amorphous In-Ga mixed oxide with a molar In-to-Ga ratio of 2:1, Ga atom (bonded to 4 O; 3.93 Å from the defect) at an O vacancy (charge +2; the missing O was bonded to 3 In and 1 Ga; nearest metals Ga at 1.8 Å, In at 2.1 Å, In at 2.1 Å, In at 2.6 Å and Ga at 3.8 Å); DFT-r2SCAN (remark: such values missed their lab check; a learned potential made the glass; includes a lasting rearrangement of the glass); ⁷¹Ga C_Q 27.1 MHz; η (EFG) 0.61
a-InGaZnO (In:Ga:Zn = 1:4:1), Ga atom (bonded to 4 O at 1.77 to 1.86 Å), defect-free, melt-quenched sample 6; HSE06 on r2SCAN geometries (remark: such values missed their lab check; a learned potential made the glass); ⁷¹Ga C_Q -22.3 MHz
amorphous In-Ga mixed oxide with a molar In-to-Ga ratio of 1:2, Ga atom (bonded to 5 O at 1.89 to 2.04 Å), defect-free, melt-quenched sample 3; DFT-r2SCAN (remark: such values missed their lab check; a learned potential made the glass); ⁷¹Ga C_Q 12.7 MHz; η (EFG) 0.43
amorphous Ga2O3, Ga atom (neighbours O at 1.85, 1.87, 1.90 and 1.95 Å; nearest metal Ga at 2.85 Å; 2.15 Å from the defect) at an O vacancy (charge +2; the missing O was bonded to 3 Ga; nearest metals Ga at 2.1 Å, Ga at 2.1 Å, Ga at 2.2 Å, Ga at 3.1 Å and Ga at 3.1 Å); LAK on r2SCAN geometries (remark: such values missed their lab check; a learned potential made the glass); ⁷¹Ga C_Q 24.9 MHz; η (EFG) 0.25
amorphous Ga-Zn mixed oxide with a molar Ga-to-Zn ratio of 2:1, Ga atom (bonded to 4 O; 2.24 Å from the defect) at an O vacancy holding two H (charge 0; as two H on metals; the missing O was bonded to 2 Ga and 2 Zn; nearest metals Ga at 2.2 Å, Ga at 2.4 Å, Zn at 2.5 Å, Zn at 2.6 Å and Ga at 3.6 Å); LAK on r2SCAN geometries (remark: such values missed their lab check; a learned potential made the glass); ⁷¹Ga C_Q -12.3 MHz
amorphous Ga-Zn mixed oxide with a molar Ga-to-Zn ratio of 5:1, Ga atom (neighbours O at 1.79, 1.83 and 1.83 Å; H at 1.59 Å; nearest metal Ga at 3.08 Å; 1.59 Å from the defect) at an O vacancy with two H 2.7 and 4.2 Å away (charge +2; as one H on metal and a hydroxyl; the missing O was bonded to 3 Ga; the metals nearest to the vacant site are Ga at 2.0 Å, Ga at 2.1 Å, Ga at 2.4 Å, Ga at 2.8 Å and Ga at 3.4 Å); HSE06 on r2SCAN geometries (remark: such values missed their lab check; a learned potential made the glass); ⁷¹Ga C_Q 13.9 MHz; η (EFG) 0.50
amorphous In-Ga mixed oxide with a molar In-to-Ga ratio of 1:5, Ga atom (bonded to 4 O at 1.81 to 1.84 Å), defect-free, melt-quenched sample 5; DFT-r2SCAN (remark: such values missed their lab check; a learned potential made the glass); ⁷¹Ga C_Q 10.6 MHz; η (EFG) 0.29
amorphous In-Ga mixed oxide with a molar In-to-Ga ratio of 1:1, Ga atom (bonded to 4 O at 1.82 to 1.90 Å), defect-free, melt-quenched sample 7; HSE06 on r2SCAN geometries (remark: such values missed their lab check; a learned potential made the glass); ⁷¹Ga C_Q -14.9 MHz
amorphous Ga-Zn mixed oxide with a molar Ga-to-Zn ratio of 1:1, Ga atom (bonded to 4 O; 3.14 Å from the defect) at an O vacancy with one H 2.5 Å away (charge -1; as H on metal; the missing O was bonded to 1 Ga and 2 Zn; the metals nearest to the vacant site are Ga at 1.6 Å, Zn at 1.7 Å, Zn at 2.2 Å, Ga at 2.9 Å and Ga at 3.3 Å); LAK on r2SCAN geometries (remark: such values missed their lab check; a learned potential made the glass; metals trap two of the electrons); ⁷¹Ga C_Q 19.5 MHz
amorphous In-Ga-Zn oxide (In:Ga:Zn = 2:3:1), Ga atom (bonded to 4 O at 1.84 to 1.91 Å), defect-free, quenched sample 4; HSE06 on r2SCAN geometries (remark: such values missed their lab check; a learned potential made the glass); ⁷¹Ga C_Q 12.6 MHz
a-InGaZnO (In:Ga:Zn = 3:2:1), Ga atom (bonded to 5 O at 1.87 to 2.05 Å), defect-free, melt-quenched sample 7; HSE06 on r2SCAN geometries (remark: such values missed their lab check; a learned potential made the glass); ⁷¹Ga C_Q -15.8 MHz